DFT results

Crystal	Symmetry	System	Functional	Remark	Result
gaseous SeS2⁺	-	doublet, rearranged, cation of: selenium disulfide	ωB97X-D3(BJ)	-	charge on the Se atom from Hirshfeld population analysis (HPA) 0.32 e; Hirshfeld net atomic charge on each sulfur 0.34 e; Hirshfeld Nα − Nβ for the Se atom -0.01; Hirshfeld spin population ρ_spin of each S 0.50
Cu	Fm-3m	solute W on the (111) surface, unreconstructed, with the A step (close-packed, with a square microfacet), on the vicinal (557) surface with terraces 12.4 Å wide, one W per 7.6 Å of step, relative to W in place of a top-layer Cu atom in the terrace's middle	PBEsol	not checked against measurements	E_site (solute replacing Cu at the step edge) 0.76 eV; site energy of the solute embedded in the lower terrace in place of a top-layer copper atom at the step foot -0.27 eV; site energy as a step-attached adatom (extra Cu atom referenced to the bulk) 1.59 eV; relative energy of the adatom-on-terrace configuration (additional Cu atom taken at the bulk energy per atom) 2.91 eV
CuAl2	I4/mcm, No. 140	F hopping between interstitial positions, highest saddle point along the three-dimensional migration path, F with 2 Al in its first coordination shell	r2SCAN	-	F Bader charge -1.04 e; V_Bader(F) 10.8 Å³
Ru(0001)-p(2×2)-O (θ = 1/4, hcp sites)	-	C atom (bonded to H and 2 O) of intact adsorbed HCOOH, surface concentration Γ = 0.99 nm⁻²	r²SCAN on r²SCAN+rVV10 geometries	-	Q_Bader of C (ground state) 1.63 e; q_Bader(C) with the core hole (hole charge included) 0.42 e; core-hole-induced increase in the adsorbate's Bader electron count (overestimates CT) 0.89
pre-reaction complex of the gas-phase ligand exchange MoO2F2 + Zn(C2H5)2 → MoO2(C2H5)F + Zn(C2H5)F	-	total electron spin 0	ωB97X-D3(BJ)	-	Zn–F distance (bond formed in the reaction) 2.85 Å; Mayer bond index of the Zn-F bond that the reaction creates 0.02
Ta/N co-substituted tetragonal HfO2 of space group P42/nmc, with Ta on 3.12% of cation sites and N on 1.56% of anion sites	-	relaxed lattice parameters and positions (zero stress), one Hf31TaO63N SQS, no configurational averaging	r²SCAN+rVV10	not checked against measurements; the tetragonal cell is distorted, and is tetragonal only on average; the atoms moved further after the cell was relaxed, which leaves some stress	min(apc, bpc, cpc) 5.050 Å; second-longest pseudocubic lattice parameter 5.066 Å; longest edge of the pseudocubic cell 5.192 Å
clean AlN(10-10)	-	etch step PF3(g) → F (on 1 Al) + PF2 (on 1 Al and 1 N) (PF3 breaking its P-F bond), lateral cell size: 0.93 nm²	r²SCAN+rVV10	-	ΔZPE for reactant adsorption 0.02 eV; zero-point energy correction to the reaction energy relative to the separated reactants 0.05 eV
(110) surface of molybdenum with a 2×1 superstructure of oxygen in threefold hollows at half-monolayer coverage	-	surface Mo atom (bonded to O and 10 Mo, and to Cl of the adsorbate; 1.1 Å below the adsorbate-free surface's top heavy atom; one of 4 alike) beside reacted Si2Cl6 (split into Cl4Si2 (on O) and 2 × Cl (on Mo)), surface concentration Γ = 0.89 nm⁻²	RPBE ΔSCF on r²SCAN+rVV10 geometries	its lab check passed, but had no case like this; other products may be lower	Mo 3d5/2 BE (vs. EF, one-point calibration to experiment) 228.07 eV; molybdenum 3d5/2 core-electron binding energy shift (ΔCEBE) from the same level in the substrate 0.17 eV
unsupported 5-cation-layer HfO2 (101) slab cleaved from the tetragonal P42/nmc phase	-	indexing cell 3.6 Å × 3.6 Å × 5.2 Å, HCl uptake of 3 per 45 Å² per side	r²SCAN+rVV10	not checked against measurements; it may have no barrier to the lower form; some molecules are loosely bound and turn easily; sensitive to the arrangement of H; only metastable; the k-mesh can miss a band edge	IP (average of both sides) 7.91 eV; electron affinity referenced to the mean vacuum level of the two surfaces 3.23 eV; calculated bandgap energy (counting any surface states) 4.68 eV
reaction AlCpCl2* → AlCpCl* + Cl* on Al-terminated RuAl(100)	-	-	RPBE//rev-vdW-DF2	-	reaction barrier measured from the adsorbed reactant 0.37 eV; transition-state energy referenced to the vapour-phase reactant -0.87 eV
germanium dangling bond back-bonded to three germanium atoms near the interface of GeO2 with Ge(001)	-	1.5 Å into the Ge from interface 2, total charge +1, reaction: Ge-H → bare Ge + H in a nearby bond	r²SCAN + harmonic transition-state theory	one path at one site in one model; more than one step, with one saddle converged; the products have a lower arrangement; a carrier stays in the bands, so the reacting atoms have another charge; only H's modes are counted; no tunnelling; not checked against measurements	reverse H/D kinetic isotope effect at 125 °C 1.4; reverse H/D kinetic isotope effect at 400 °C 1.4
clean W(110)	-	reaction Mo(CO)6 → Mo(CO)5* + CO* at a full inhibitor layer of butanal (bound by butanal → C4H7O* + ½ H2; 4.0 per nm²), 1.48 nm² surface unit cell, gas-phase pressure of 10 Pa	transition-state theory on r²SCAN+rVV10	not checked against measurements; from a constrained structure, not a true saddle; the inhibitors move aside, over an unknown barrier; with estimated vibrations	activation energy of the reaction from the adsorbed state, from the local Arrhenius slope at 250 °C 1.01 eV; base-10 logarithm of the Arrhenius A factor for reaction from the adsorbed precursor state in s⁻¹ at 250 °C 10.0; log10 of the rate constant from the adsorbed state in s⁻¹ at 250 °C 0.3; log10(k_rev/s⁻¹) at 250 °C -0.7; log₁₀ of the forward reaction rate per surface site (s⁻¹) at 250 °C, back reaction ignored -9.2
Al	Fm-3m	F-H pair (F off-centre on a vacant Al site and interstitial H), 108-site supercell, 3.05 Å apart, sharing no host neighbours, F beside 3 Al, H beside 3 Al	PBEsol on rescaled r²SCAN geometries	not checked against measurements; takes r2SCAN's k-mesh correction, which is too large for this functional; may include binding to the vacancy beside F; the interaction reaches far, so further shells and periodic images may matter	binding energy (positive for attraction) 0.345 eV
MoP	P-6m2	free-standing 0.96 nm diameter [0001] nanowire, 16 atoms per repeat, as Mo8P8	RPBE on rescaled r²SCAN geometries	not checked against measurements	excess energy with respect to bulk at 0 K 0.738 eV per atom; (E − E_bulk)/A at 0 K (A the nominal surface area) 1.95 J m-2
the reaction CH2C(CH2)N* → CH2CN* + CH2* on Ni/Si-terminated NiSi(111)	-	-	optB88-vdW//rev-vdW-DF2	not checked against measurements; the surface itself rearranges	reaction energy for separately adsorbed reactants and products 0.32 eV
gaseous BiH2(nPr)	-	-	PBE0-D3(BJ)	-	molecular dipole moment 0.91 D; ε_HOMO -6.94 eV; calculated HOMO–LUMO gap 6.41 eV; zero-point correction 277.8 kJ/mol; standard entropy S° at 298 K 354 J/(mol K); calculated harmonic wavenumber of the strongest IR absorption band 1812 cm^-1
amorphous 3:1:1 indium-gallium-zinc oxide	-	Zn atom (bonded to 4 O; to 5 O without the defect; 2.21 Å from the defect) at an O vacancy (charge +2; the missing O was bonded to 1 In and 3 Zn; nearest metals Zn at 2.2 Å, Zn at 2.6 Å, In at 2.7 Å, Zn at 2.7 Å and Zn at 3.3 Å)	r2SCAN	such values missed their lab check; a learned potential made the glass	C_Q(⁶⁷Zn) 31.6 MHz; EFG tensor asymmetry 0.72
adsorbate-free anatase TiO2(101)	-	etch step *Ti + *OH + HF(g) → *Ti-F + H2O(g) (HF turning OH into H2O; once the site has reacted with 1 HF), in-plane supercell area: 1.16 nm2	transition-state theory on RPBE//r²SCAN+rVV10	not checked against measurements; the barrier may be largely the molecule's release from another site; the products lie above the transition state	log10 of the reaction rate per free site (s⁻¹) from the gas at 1 Torr and 600 °C 1.9; log10 of the kinetic constant in s⁻¹ for the adsorbed molecule passing over the barrier at 25 °C 8.4
isolated neutral As–Mo atom pair	-	lowest electronic state found, interaction energy divided by the bare nuclear Coulomb repulsion	scalar-relativistic r²SCAN	not checked against measurements	interatomic screening function at 1.3 Å separation 0.00284; interatomic screening function at 1.4 Å separation 0.00192; interatomic screening function at 1.5 Å separation 0.00122; interatomic screening function at 1.6 Å separation 0.000720; interatomic screening function at 1.8 Å separation 0.000106; interatomic screening function at 2 Å separation -0.000178
fluorine-passivated Si(100)-2×1 surface with one fluorine atom on each dimer atom	-	etch step (*Ge)2(*GeF)SiF + HF(g) → (*Ge)(*GeF)SiF2 + *GeH (HF breaking the Si-Ge back bond; Ge in place of three of the site's Si neighbours), lateral cell size: 1.18 nm²	transition-state theory on RPBE//r²SCAN+rVV10	r2SCAN+rVV10 missed its lab check on barriers	log10 of the reaction rate per free site in s⁻¹ from the gas phase at 1 Torr and 25 °C -20.7; log10 of the reaction rate per free site in s⁻¹ from the gas phase at 1 Torr and 250 °C -10.6; log10 of the reaction rate per free site in s⁻¹ from the gas phase at 1 Torr and 600 °C -5.1
zinc blende AlN with Yb on 8.33% of the cation sites	-	stress-free, one quasi-random Al44Yb4N48 cell	r²SCAN+rVV10	not checked against measurements	relative energy with respect to the wurtzite phase 60.5 meV per formula unit
wurtzite BeO	P63mc, No. 186	Si_O	r²SCAN with HSE06 band edges	-	zero-phonon line for hole capture in charge state 0 4.96 eV; lattice reorganization energy λ (h⁺ capture, initial q = 0) 1.16 eV; ⟨ħω⟩ (h⁺ capture, initial q = 0) 105 meV; Huang–Rhys factor (lower bound) for hole capture in the 0 charge state 11.0; classical barrier ΔEb for non-radiative hole capture in the 0 charge state 3.13 eV; emission linewidth at 300 K for hole capture by the 0 charge state 0.84 eV
β-Si3N4	-	(B_Si–O_N) defect complex, ground-state structure at each charge state q	DD-r²SCAN	not checked against measurements	relaxation volume in charge state 0 -4.3 Å³; strain derivative of the formation energy in charge state 0 under tensile biaxial strain in the (001) plane 18 meV/%; strain sensitivity of the defect formation energy under [100] uniaxial tensile stress, signed minimum over orientations (q = 0) -46 meV/%; strain derivative of the defect formation energy for uniaxial stress along [100] (tensile strain positive), charge state 0, maximum over defect orientations 80 meV/%
PbF2 bulk	Fm-3m	etch reaction PbF2(s) + Hhfac(g) → PbF(hfac)(g) + HF(g)	r²SCAN+rVV10	-	overall reaction energy per atom removed 2.06 eV
antipolar orthorhombic Hf0.5Zr0.5O2 (space group Pbca) with substitutional silicon at 3.12% of cation sites and charge-uncompensated vacancies at 1.56% of O sites	-	relaxed lattice parameters and positions (zero stress), one Zr16Hf15SiO63 SQS, no configurational averaging	r²SCAN+rVV10	-	mean Bader net atomic charge on silicon 3.25 e; mean Bader net atomic charge on hafnium 2.70 e; mean Bader net atomic charge on zirconium 2.65 e; mean Bader net atomic charge on oxygen -1.37 e
an As dangling bond (backed by three Ga) near the interface of HfO2 on GaAs(110)	-	1.2 Å into the GaAs from interface 2, the lower (110) face of GaAs against HfO2, total charge +1, reaction: As-H + H in a bond of the channel → bare As + H2	HSE06	one path at one site in one model; the bonds that change differ from those named; the end was held apart, and is no minimum; the H2 is bound to the site; the products have a lower arrangement; a lower spin state wasn't relaxed; not checked against measurements	energy difference between final and initial states, E_f − Ei 1.98 eV
Sb_3/NH-TiN(111) (full NH layer on the next N sites)	-	lowest-energy structure lying parallel to the surface	r²SCAN+rVV10	an idealized termination	shortest intracluster Sb–Sb distance 2.77 Å; shortest distance to a surface H atom 2.98 Å; cluster charge by Bader (QTAIM) partitioning -0.39 e; ms of the cluster (Hirshfeld, net) 1.5 μ_B; metal–support adhesion energy of the whole cluster, with the free cluster held in its adsorbed shape (positive if bound) 1.16 eV
zinc-blende BP	F-43m, No. 216	Sb_B, neutral charge state	PBEsol (partly with r²SCAN force constants) + T-matrix and Boltzmann transport	the same calculation in r2SCAN missed its lab check; rough, as its electronic state depends on the k-points	n_defect for a 10% reduction in κL at 300 K 1.8e+18 cm^-3; n_defect for a 50% reduction in κL at 300 K 2.7e+19 cm^-3
isolated neutral P–Fe atom pair	-	lowest-lying state found, measured from the free-atom dissociation limit	scalar-relativistic Hartree-Fock	not checked against measurements	energy relative to the separated atoms at R = 1.1 Å 41.24 eV; energy relative to the separated atoms at R = 1.2 Å 27.20 eV; energy relative to the separated atoms at R = 1.3 Å 18.32 eV; energy relative to the separated atoms at R = 1.4 Å 12.52 eV; energy relative to the separated atoms at R = 1.5 Å 8.684 eV; energy relative to the separated atoms at R = 1.6 Å 5.999 eV
isolated neutral Cr–Bi atom pair	-	lowest-lying state found, measured from the free-atom dissociation limit	scalar-relativistic MP2	not checked against measurements; lacks spin-orbit coupling, which matters here	energy relative to the separated atoms at R = 2 Å 2.141 eV; energy relative to the separated atoms at R = 2.2 Å -0.023 eV; energy relative to the separated atoms at R = 2.4 Å -0.888 eV
the reaction SiHF* → SiF* + H* on Ir(211)	-	-	rev-vdW-DF2	not checked against measurements	reaction energy for separately adsorbed reactants and products -1.62 eV
O vacancy filled by one H in amorphous In-Ga-Zn oxide, In:Ga:Zn atomic ratio 1:3:2	-	-	HSE06 (relaxed in HSE06)	a learned potential made the glass; not checked against measurements	site-to-site standard deviation of the H incorporation energy into the vacancy from H2 gas, per H, q = 0 (empty) and q = +1 (filled), EF at the CBM 0.50 eV; site-to-site standard deviation of the H incorporation energy into the vacancy from H2 gas, per H, q = +2 (empty) and q = +1 (filled), EF at the CBM 0.58 eV